Computed values

Formula	Space group	Case	Method	Remark	Highest optical phonon frequency at Γ [cm^-1]
Ta5W	P-3m1	at 16 GPa	vdW-DF3-opt2	without LO-TO splitting	198